First-principles data

| Compound | Symmetry | Case | observed | Method | Remark | Result |
|---|---|---|---|---|---|---|
| Li₂Ga₂AlGe | No. 1 | Pb dopant on a Ga site (site 3 of 4), substituted fraction x = 1/8 | - | SCAN | - | DOS near EF (about ±0.4 eV) 0.211 states/eV per atom |
| HfSnO₄(010) | No. 65 | 13.8-Å-thick slab | - | PBE | - | ⟨dNN⟩ 2.034 Å; slab thickness between the outermost nuclei 13.28 Å; min. internuclear distance 1.969 Å |
| Ga5As2Sb3 | R3m | (11-20) surface, 8.4 Å film | - | PBE | - | ionization potential 4.65 eV |
| Ge₄S₂SeTe | No. 6 | - | - | rev-vdW-DF2 | - | cell volume per atom 23.4 A^3/atom |
| AlGa3N4 | Cm | (010) surface, 4.7 Å film | Al0.25Ga0.75N (alloy): optical gap = 4.2 eV (film, nanostructure, 10 K, approximate absorption edge, waveguide layer in GaN quantum dot heterostructure, photoluminescence excitation) | r²SCAN | - | calculated VBM–CBM gap 1.92 eV |
| 3R-MoSSe | R3m | sheet, 1 layer | - | HSEsol | doubtful | CBM depth below vacuum 4.21 eV |
| Li₂TaNbO₆ | No. 146 | neutral Ta-on-Li antisite defect (site 2 of 2), 40-site supercell | - | PBEsol | - | average nearest-neighbor outward relaxation at the defect site -0.025 Å; largest host-atom relaxation distance 0.178 Å |
| layered hexagonal AlN | P63/mmc | Ga substituting for Al, 1 in 16 | undoped AlN (adamantine, P63mc): band gap = 6.2 eV (300 K) | HSE06@PBE | - | calculated largest energy gap near the Fermi level 4.242 eV; calculated energy gap between occupied and unoccupied states 4.242 eV |
| InGaAlAs₃(112̄0) | No. 156 | 10.4-Å-thick slab | - | LDA | doubtful: it includes the strain energy of another functional's geometry | E_surf 0.72 J/m^2 |
| Fe3Co2Ni | P4/mmm | - | - | MACE-MPA-0 (machine-learned potential) | - | cell volume per atom 11.7 A^3/atom |
| Mg₄SnGeSi₂O₁₂ | No. 1 | - | - | LDA | - | CBM effective mass 0.47 mₑ |
| Pt₂GeSi(100) | No. 51 | 9.8-Å-thick slab | - | PBEsol | - | E_surf 0.79 J/m^2 |
| ZrVSi2 | Pmn21 | (100) surface, 5.5 Å film | - | LDA | - | electron work function 4.18 eV |
| InGaSb₂(112̄0) | No. 156 | 6.7-Å-thick slab | - | LDA | - | ionization potential 5.04 eV |
| AlB₂N₃(100) | No. 119 | 5.4-Å-thick slab | - | WC | doubtful: it includes the strain energy of another functional's geometry | E_surf 1.39 J/m^2 |
| CdSiN₂(112̄0) | No. 160 | 4.7-Å-thick slab | - | PBE | - | ionization potential 5.13 eV |
| SnPbSi₂Ge₄ | No. 82 | - | - | LAK | doubtful: the gap is so narrow that the bands may be crossed or inverted | calculated VBM–CBM gap 0.10 eV |
| HgLiTe(100) | No. 62 | 15.7-Å-thick slab | - | PBE | doubtful: the cells may differ in a second way, such as a distortion that only some of them made, so their differences needn't come from the stated change | electron work function 4.47 eV |
| Li₃Ga₂(0001) | No. 166 | 18.4-Å-thick slab | - | LDA | - | DOS near EF (about ±0.2 eV) 0.362 states/eV per atom |
| SnGeS₄ | No. 156 | Ga dopant on a Sn site, substituted fraction x = 1/4 | - | PBE+D3(BJ) | - | lattice parameter along the a axis 3.532 Å; c-axis length 11.06 Å; average distance from the dopant site to its 6 nearest neighbors 2.468 Å; lattice volume change on a per-atom basis -4.791 % |
| NiAgCu₂ | No. 11 | Li dopant on a Cu site (next to 9 Cu and 3 Ni), Li doping level: 12.5% | - | PBE | - | DOS near EF (about ±0.4 eV) 0.577 states/eV per atom |
| SrPbF₄ | No. 166 | - | - | SevenNet-0 (machine-learned potential) | - | bulk modulus B 62 GPa |
| TaNbO₅ | No. 25 | neutral interstitial F, 28-site supercell | - | PBE | doubtful: the run may have ended in a false, metastable or unconverged electronic or spin state | total spin magnetic moment of the cell 0.003 μB; maximum site-projected spin moment 0.000 μB |
| TiSnSe₄ | No. 164 | Al dopant on a Ti site, doped at 1 in 4, biaxially strained by +1% in the (0001) plane | - | SevenNet-l3i5 (machine-learned potential) | doubtful: it includes the strain energy of another functional's geometry | substitution energy 1.44 eV |